According to PBE, SnFe3Ge2 (P-6m2, no. 187) (ferromagnetic) has a calculated band gap of 0.00 eV. According to HSE06, wurtzite CdSe has a calculated band gap of 1.62 eV. As measured, CdSe (P63mc) has a band gap of 1.8 eV (hexagonal). According to PBE, FeNi3B3 (Cc, no. 9) (+1.6% (001) biaxial strain, out-of-plane dimension fixed) has a calculated band gap of 0.00 eV. At the r2SCAN level, W7Mo (P-4m2) (-0.8% uniaxial strain along [001]) shows a calculated band gap of 0.00 eV. At the HSE06@PBE level, MgBe2N2 (P-3m1, no. 164) shows a calculated band gap of 5.44 eV. At the HSE06@PBE level, Ba3ZrSn2O9 (P4/mmm, no. 123) (at p = 8 GPa) shows a calculated band gap of 3.74 eV. At the PBE0@PBE level, SrAgOF (P4/nmm) shows a calculated band gap of 2.26 eV. At the r2SCAN level, GeO2 (C2221) shows a calculated band gap of 4.09 eV. In the lab, GeO2 (rutile, P42/mnm) shows a band gap of 4.68 eV.